First-principles data

With r²SCAN, we obtain for Ga4CuPtY2 in Amm2 an elastic constant (C44) of 54.6 GPa, an elastic constant (C55) of 64.5 GPa and an elastic constant (C66) of 93.0 GPa.
Calculations on NaCmPo2 in R-3m with r²SCAN+rVV10 yield an electron density of states mass of 1.3 m_e, an effective density of conduction states at 300 K of 3.8e+19 per cm³, a distance to the next conduction band of its spin of 0.01 eV, a hole mass of 0.60 m_e, a hole density of states mass of 0.94 m_e and an effective density of valence states at 300 K of 2.3e+19 per cm³.
Calculations on MgIn2Sn5 in Imm2 with r²SCAN yield an electrons per atom (filled shells, Sn 5p) of 2.5 and a band centre from the Fermi level (filled shells, Sn 5p) of -3.23 eV.
Calculations on InRh4Sb3 in Pm with r²SCAN yield an interband ε2 (0.5 eV) of 12, an interband ε2 (0.75 eV) of 18, an interband ε2 (1 eV) of 27, an interband ε2 (1.25 eV) of 31, an interband ε2 (1.5 eV) of 24 and an interband ε2 (2 eV) of 20.
Calculations on AgGaSe2O6 in Pnma with r²SCAN yield an electron effective mass of 0.74 m_e.
Calculations on InZnKCl4 in P21/m with r²SCAN+rVV10 yield a field gradient Vzz (K) of -1.51 ×10²¹ V/m², a field gradient's asymmetry (K) of 0.34, a quadrupole coupling size (K) of 2.20 MHz, a highest NQR line (K) of 1.12 MHz, a field gradient Vzz (Zn) of -1.13 ×10²¹ V/m² and a field gradient's asymmetry (Zn) of 0.60.
Calculations on ScMo3B4 in Amm2 with r²SCAN yield a resistivity times mean free path along worst axis of 15.8 ×10⁻¹⁶ Ω m².
Calculations on Y2BC in C2/m with r²SCAN+rVV10 yield a mean Bader basin volume (Y) of 20.9 Å³, a mean Bader basin volume (B) of 14.1 Å³ and a mean Bader basin volume (C) of 18.2 Å³.
With r²SCAN, we obtain for rock-salt yttrium monoarsenide in Fm-3m a states at the Fermi level of 0.076 per eV per atom.
With r²SCAN, we obtain for CuNi2Mg2 in P4/mbm a mean Bader charge (Mg) of 1.56 e, a mean Bader charge (Ni) of -1.25 e and a mean Bader charge (Cu) of -0.62 e.
Calculations on Ga2PtNiLa in P4/nmm with r²SCAN yield a reflectance (450 nm) of 47 %, a reflectance (550 nm) of 55 %, a reflectance (633 nm) of 54 % and a reflectance (650 nm) of 54 %.
Calculations on C16H4AgCl4N8 in I41/a with r²SCAN+rVV10 yield a states at the Fermi level per eV per atom of its element (Ag 4d) of 0.31, a states at the Fermi level per eV per atom of its element (C 2p) of 0.098, a states at the Fermi level per eV per atom of its element (N 2p) of 0.31, a states at the Fermi level per eV per atom of its element (H 1s) of 0.00 and a states at the Fermi level per eV per atom of its element (Cl 3p) of 0.065.